We ran SevenNet-l3i5 (machine-learned potential) on Y2O2Te (I4/mmm, no. 139) (+0.8% uniaxial deformation along [100]) and found that its volume is 19.7 Å³ per atom.

We ran PBEsol on K5Li3O4 (P-43m) and found that its calculated band gap is 2.11 eV.